Calculated properties

- AcNiBC in P4/nmm: r2SCAN magnetic moment 0.00 Bohr magnetons per atom
- orthorhombic CdInBr3 in Pnma, orthorhombic, Na incorporated on the Cd sublattice: the study of a defect (r2SCAN+rVV10, against HSE06's band edges, with one trapped carrier's self-interaction removed) defect formation energy at mid-gap under the most favorable growth conditions -0.13 eV
- Si: silicon with 2 Si removed, in charge state +1, structure 0b5662: r2SCAN energy difference ΔE with respect to the starting configuration -1.66 eV
- NC–Si(O)–CH2–Si–H dimers: VASP (PBE, half hole) 2p core-level shift (CLS) of the right-hand silicon atom 0.28 eV
- alpha-tantalum hemicarbide in P-3m1, trigonal, (01-11) slab: PBE specific surface energy 2.52 J/m2
- hexagonal SrPdZn in P6_3/mmc, hexagonal: r2SCAN computed energy band gap 0.00 eV
- simple cubic polonium, (100) slab: r2SCAN+rVV10 electron work function 4.54 eV
- trigonal Hf2CO2 in P-3m1, trigonal: r2SCAN ρ 11.42 g/cm^3, E_hull (compound itself excluded from the hull) 166 meV atom⁻¹, cohesive energy of the solid 7.75 eV atom⁻¹
- Ti Σ7(21-30) with two B: VASP (PBEsol) grain boundary energy -0.422 J/m2, interfacial separation energy 3.96 J/m2, solute segregation energy -1.06 eV per solute
- orthorhombic BaCaSiS4 in Pnma, orthorhombic: an estimate of Eu²⁺'s light (r2SCAN+U ΔSCF and a learned potential's force constants, scaled to measurement) Eu²⁺ 5d-4f PL energy (est.) 2.33 eV
- orthorhombic BTO in Amm2, orthorhombic: HSE06 computed lowest direct bandgap 4.01 eV; vs expt.: BaTiO3 (tetragonal, P4mm): smallest direct gap = 3.13 eV (single crystal, 298 K, from k^2 extrapolation, optical absorption edge)
- ZnTe–ZnSe alloy (11% ZnSe) doped with P to 10^17.87 cm⁻³ and grown at 1000 °C at anion share 0.27: VASP (PBEsol) (remark: in holes, at the solubility limit) log₁₀(doping limit/cm⁻³) 20.22
- monoclinic SnGeO4 in P2_1/c, monoclinic: r2SCAN+rVV10 ρ 6.69 g/cm^3, E_hull (compound itself excluded from the hull) 34 meV atom⁻¹, cohesive energy of the solid 5.05 eV atom⁻¹
- Al2O3: the α-Al2O3(0001) surface with 2 F, 2 O and 2 H added, structure de1062: r2SCAN energy difference ΔE with respect to the starting configuration -5.92 eV
- NaNiF3 in Cmcm: a learned potential, on slabs that it relaxed and DFT didn't mean surface energy γ of the equilibrium morphology (slabs relaxed by ML force field, not by DFT) 0.67 J/m2, fractional contribution of the dominant facet family to the Wulff surface area, using MLFF-relaxed rather than DFT-relaxed slabs 45 %, Wulff shape flatness (MLIP-relaxed slabs, no DFT relaxation) 1.08, elongation of the Wulff construction from slabs optimized with a machine learning interatomic potential but not with DFT 1.14, equilibrium morphology sphericity (slabs optimised by ML potential, not by DFT) 0.89
- orthorhombic Ba3Nb8O13 in Cmmm, orthorhombic: r2SCAN+rVV10 volume 13.4 Å³ per atom
- Hg knocked out of InSb at −1% strain: VASP (LDA) displacement threshold energy 5.03 eV, minimum electron kinetic energy for displacement (E_min) 344 keV, E_f(FP) 2.28 eV, energy barrier to the displaced atom's return 0.205 eV
- Re3Se4Br in P21/c: r2SCAN+rVV10 formation energy per atom -0.50 eV atom⁻¹
- GaN: GaN with 2 Mg added, and 2 Ga and 1 N removed, in charge state −1, structure 9c34e3: our DFT code (PBEsol) energy difference ΔE with respect to the starting configuration -0.88 eV
- ZrRhGe in Pnma, (001) surface: r2SCAN+rVV10 electron work function 4.46 eV
- K2HgSiO4 in C2: r2SCAN EST (hole) 0.42 eV, separation between the STH level and the top of the valence band 1.17 eV
- orthorhombic BaSrP2O7 in Cmc2_1, orthorhombic: PBEsol, at the excited state's structure E_CBM − E(Ce³⁺ 5d) 1.20 eV
- tetragonal LiCo2Si2 in I4/mmm, tetragonal: r2SCAN ρ 4.52 g/cm^3, E_hull (compound itself excluded from the hull) 158 meV atom⁻¹, cohesive energy of the solid 4.35 eV atom⁻¹, DOS(EF) 0.54 per eV per atom
- GaAs, doped with 10^18.85 cm⁻³ Be, grown at 650 °C with anion share 0.5: VASP (PBEsol with hybrid band edges) (remark: in holes, at the solubility limit) log₁₀(doping limit/cm⁻³) 19.66